clean (110) surface of tungsten, reaction [C4H10O3P]H* + HfI4 → [C4H10O3P]HfI3* + HI at a full inhibitor layer of butylphosphonic acid (bound by BuPO3H2 → PC4H10O3* + ½ H2; 5.4 per nm²), in-plane cell area 1.48 nm² | optB88-vdW//r2SCAN+rVV10 (remark: not checked against measurements; from a constrained structure, not a true saddle) | apparent activation energy relative to the separated reactants 3.67 eV | energy barrier with respect to the adsorbed state 4.46 eV
amorphous SiO2 surface bearing 4.1 OH groups per nm², reaction O-H* + MoO2Cl2 → O-MoO2Cl* + HCl at a full inhibitor layer of 1,3-dimethylimidazol-2-ylidene (bound by IMe + H* → C5H9N2*; 0.7 per nm²), in-plane cell area 1.45 nm² | rev-vdW-DF2//r2SCAN+rVV10 (remark: not checked against measurements; one patch of a glass that a learned potential made; the slab has a lower form) | apparent activation energy relative to the separated reactants -0.04 eV | energy barrier with respect to the adsorbed state 1.22 eV | energy of the adsorbed products relative to the separated reactants -0.18 eV
clean (0001) surface of ruthenium, reaction Ru(C6H6)(chd) → C12H13Ru* + H* (by C-H scission; Ru(C6H6)(chd) = (benzene)(1,3-cyclohexadiene)ruthenium), in-plane cell area 1.01 nm² | RPBE//r2SCAN+rVV10 (remark: r2SCAN+rVV10 missed its lab check on barriers; crowded by its periodic images) | apparent activation energy relative to the separated reactants 0.15 eV